r2SCAN gives NiRu3Co4Si3Ge (Pm) a mean interatomic distance between ruthenium and its 13 nearest neighbouring atoms of 2.631 Å and a mean interatomic distance between nickel and its 13 nearest neighbouring atoms of 2.601 Å.